## Sr2ScO3Br in P4/nmm
r²SCAN+rVV10 results
energy above hull: 0.0 meV/atom
cohesive energy: 5.87 eV/atom
density: 4.73 g/cm³